crystal & functional & remark & specific resistance (resistance × area) [fΩ m²] & mean electron reflectivity seen from the (552) grain [%] & mean electron reflectivity seen from the (1̄1̄2) grain [%] & ballistic Landauer conductance per unit area [×10¹⁵ S/m²] \\
\hline
Σ9 (552)/(-1-12)[1-10] asymmetric tilt grain boundary in bcc Ta & r2SCAN + Landauer transport & this method missed its lab check; may depend on the cell's size; may not be converged & 1.20 & 67.2 & 67.5 & 0.5618 \\